1. monoclinic Cs3SrTlPb3 in P21/m, no. 11: DFT-HSE06 calculated minimum direct band gap 0.50 eV
2. SrAlTaO5 in C2/c: DFT-HSE06 calculated minimum direct band gap 5.67 eV, mass density 5.86 g cm⁻³, energy above the lowest-energy combination of other phases -5 meV per atom